Calculated properties

At the DFT (r2SCAN) level, a Nb dopant on a Sn site paired with a N dopant on an O site (Nb_Sn–N_O) in rutile stannic oxide (charge 0, atom: Sn with 5 O at 2.05 to 2.08 Å and 1 N at 2.08 Å, 2.1 Å from the defect) shows a QTAIM atomic charge of Sn in the ground state of 2.52 e and a Bader charge difference Δq of Sn (defective minus pristine crystal) of -0.06 e.